Within PW91, the CoCu(112̄0) surface (P6̄m2) (7.4 Å thick) (remark: doubtful: it includes the strain energy of another functional's geometry) is found to have a surface energy of 1.9 J/m².
A neutral Siᵢ center in Li₂Si₂O₅ (Ccc2) (36-atom supercell, referenced to the pure elements) was studied in GGA-PBEsol, where its defect formation energy equals 4.7 eV.
In the lab, bulk CdSe (sphalerite, F-43m) shows a band gap of 1.7 eV (300 K, direct). Within HSE06@PBE, the (110) surface of zinc-blende CdSe (F-43m) (6.6 Å film) is found to have a calculated smallest direct gap of 2.201 eV.
A Hg(Ga) center (site 2 of 4) in ordered GaTe₀.₂₅Se₀.₇₅ (P3m1) (1-in-16 replacement) was studied in PBE+D3(BJ), where its substitution energy equals 1.0 eV.
Within GGA-PBEsol, a neutral Oᵢ center in YInN₂ (R3̄m) (28-atom supercell) is found to have a largest shift of a host atom of 0.526 Å.
Ti₄C₂Te₃Se (Amm2) was studied in PET-MAD-S 1.6 (machine-learned potential) (remark: doubtful: it includes the strain energy of another functional's geometry), where its energy of formation equals -0.7 eV per atom.
A neutral O vacancy (next to 3 Mg and 1 Ti) in Mg4ZrTiO8 (C2/m) (28-atom cell) was studied in GGA-PBEsol, where its mean outward shift of the defect site's first shell of neighbours equals 0.007 Å and its largest shift of a host atom equals 0.145 Å.
Within GGA-PBEsol, PbTi3O8 (Cmmm) is found to have a lattice constant a of 6.625 Å, a lattice constant b of 6.630 Å and a lattice constant c of 6.141 Å.
Within GGA-PBEsol, the TaWMo(112̄0) surface (P3m1) (4.5 Å thick) is found to have a density of states within about 0.2 eV of the Fermi level of 1.218 states/eV per atom.
Within r²SCAN, an Al(Si) center in tetragonal WSi₂ (I4/mmm) (1-in-18 replacement) (remark: doubtful) is found to have a density of states within about 0.4 eV of the Fermi level of 0.146 states/eV per atom.
A neutral Na vacancy (site 3 of 3) in Na2IrO3 (C2/m) (36-atom cell) was studied in GGA-PBEsol, where its density of states within about 0.4 eV of the Fermi level equals 0.491 states/eV per atom, its spin polarisation near the Fermi level equals -29.18 %, its net spin moment of the cell equals 6.449 μB and its largest spin moment on one atom equals 0.475 μB.
The (10-10) surface of Pb6SeTe5 (P-3m1) (7.8 Å film) was studied in r²SCAN, where its surface energy equals 0.4 J/m².